First-principles data

crystal  system  functional  result
hydroxylated monoclinic ZrO<sub>2</sub> (-111) facet with 4.5 μ-OH groups per nm²  N atom (bonded to 2 H and N, and to Zr of the surface) of intact adsorbed N2H4, coverage 0.75 per nm²  r²SCAN on r²SCAN+rVV10 geometries  Bader effective charge of nitrogen in the ground state -0.87 e; atoms-in-molecules (AIM) charge on N with the core vacancy present and its charge counted -1.00 e; extra electrons in the adsorbate's Bader volumes with the core hole relative to the ground state (overestimate of charge transfer) 0.17
sinoite (disilicon dinitride oxide)  Cu on the Si site (Cu<sub>Si</sub>), charge -3  r2SCAN meta-GGA  q<sub>Bader</sub>(N) for one atom 1.9 Å from the defect center -2.22 e; ⟨q<sub>Bader</sub>⟩ over 2 N atoms at 2.0 Å from the defect centre -2.22 e; q<sub>Bader</sub>(O) for one atom 2.0 Å from the defect center -1.54 e; ⟨q<sub>Bader</sub>⟩ over 2 Si atoms at 2.9 Å from the defect centre 3.15 e; ⟨q<sub>Bader</sub>⟩ over 3 Si atoms at 3.0 Å from the defect centre 3.14 e; ⟨q<sub>Bader</sub>⟩ over 2 Si atoms at 3.1 Å from the defect centre 3.12 e